formula & space group & system & functional & remark & Ce–O distance to the 3 nearest O neighbors [Å] & force constant k of the Ce–O stretch (3 nearest O atoms) [eV/Å²] & distance between Ce and its 4th closest O neighbour [Å] & Ce–O stretching force constant for the 4th nearest O atom [eV/Å²] & distance between Ce and its 5th closest O neighbour [Å] & Ce–O stretching force constant for the 5th nearest O atom [eV/Å²] \\
\hline
ZnInGaO$_4$ (IGZO) & R3m & Ce-on-Ga substitution (Ce$_{\mathrm{Ga}}$), ordered model, charge +1 & PBEsol & its small supercell probably lowers the symmetry & 2.13 & 10.7 & 2.14 & 8.7 & 2.15 & 7.5 \\